Computed values

[r²SCAN+SOC] SnRuMg2(0001) surface [P63/mmc, no. 194], 8.6 Å thin film: electron work function = 3.21 eV
[r²SCAN] orthorhombic NiGe [Pnma], (110) surface, 7.2 Å film: electron work function = 4.55 eV
[HSE] PtBaSi3(1 0 0) surface [I4mm, no. 107], 6.6 Å thin film: electron work function = 3.68 eV
[HSE] InAgAu2Co(11-20) surface [P3m1, no. 156], 6.5 Å thin film (remark: doubtful: the cells may differ in a second way, such as a distortion that only some of them made, so their differences needn't come from the stated change): electron work function = 4.31 eV
[LDA] α-TiCl3 [R-3, no. 148], two-dimensional crystal, 1 monolayer: electron work function = 5.31 eV
[HSE] La3NiCu3 [C2/m], (001) surface, 14.5 Å film: electron work function = 2.93 eV
[r²SCAN+SOC] Zn2RuSc2(1 0 1) surface [I4/mmm, no. 139], 6.3 Å thin film: electron work function = 3.27 eV
[HSE] Sc3Se2S [Immm], (001) surface, 11.4 Å film: electron work function = 3.03 eV
[r²SCAN+SOC] BiPd5Se2, two-dimensional crystal: electron work function = 4.91 eV
[HSE] BiPdAs(0 0 1) surface [P213, no. 198], 12.7 Å thin film: electron work function = 4.47 eV
[vdW-DF3-opt2] In2AuNi2(1 0 0) surface [P4/mbm, no. 127], 3.4 Å thin film: electron work function = 4.44 eV
[HSE] AlGaZn2Ca(1 0 0) surface [Imm2, no. 44], 12.2 Å thin film: electron work function = 3.98 eV
[r²SCAN+SOC] AlCuLu(10-10) surface [P-62m, no. 189], 6.0 Å thin film: electron work function = 3.40 eV
[r²SCAN] CuSc3(0 1 0) surface [Pnma, no. 62], 4.3 Å thin film: electron work function = 3.05 eV
[GGA-PBEsol] L12 Pd3Mn(1 1 1) surface [Pm-3m, no. 221], 8.9 Å thin film: electron work function = 4.91 eV
[HISS] RuV, (110)-cut slab, ~13 Å thick: electron work function = 4.76 eV
[HSE] ZrHf2N2(11-20) surface [R3m, no. 160], 8.0 Å thin film: electron work function = 3.41 eV
[HISS] Mg4Au3In [R-3m], (10-10) surface, 6.8 Å film (remark: doubtful: the cells may differ in a second way, such as a distortion that only some of them made, so their differences needn't come from the stated change): electron work function = 3.94 eV
[AM05] Au6CuIn2 [P42/mnm], (001) surface, 8.0 Å film: electron work function = 4.29 eV
[HSE] Al3Sc2Ge2, (100)-cut slab, about 10 Å thick, orientation given in the ordered crystal's axes, with gallium in place of the outermost aluminum: electron work function = 4.06 eV
[vdW-DF2] HfVS2Se2 [Pm], sheet, 1 layer (remark: doubtful): electron work function = 5.96 eV
[v2-sregTM] AuNb3(1 1 0) surface [P4/mmm, no. 123], 4.8 Å thin film: electron work function = 4.39 eV
[HSE12s] NiFe, (110) film, about 10 Å thick ({110} on the underlying cubic axes), with Co for the outermost Fe (remark: doubtful): electron work function = 3.98 eV
[GGA-PBEsol] InZn2Au2(1 0 0) surface [P4/mbm, no. 127], 11.7 Å thin film: electron work function = 4.61 eV
[HSE] Ti8Ta [I4/mmm], (110) surface, 6.1 Å film: electron work function = 3.94 eV
[GGA-PBEsol] CuHfSc(1 0 0) surface [P4/nmm, no. 129], 4.7 Å thin film: electron work function = 3.62 eV
[r²SCAN] BiCoLa3(1 0 0) surface [I4/mcm, no. 140], 7.4 Å thin film: electron work function = 2.19 eV
[GGA-PBEsol] Nb, (111)-cut slab, ~11 Å thick: electron work function = 4.30 eV
[r²SCAN+SOC] CuIr2Sc3(1 0 0) surface [Cmmm, no. 65], 4.6 Å thin film: electron work function = 3.40 eV
[GGA-PBEsol] Zn6NiIrBa2(11-20) surface [R-3m, no. 166], 9.9 Å thin film: electron work function = 3.41 eV
[LDA] PtCaAs(11-20) surface [P-6m2, no. 187], 8.4 Å thin film: electron work function = 4.27 eV
[r²SCAN+D3(BJ)-ATM+SOC] AgAuMg2(1 1 0) surface [Fm-3m, no. 225], 9.2 Å thin film: electron work function = 4.12 eV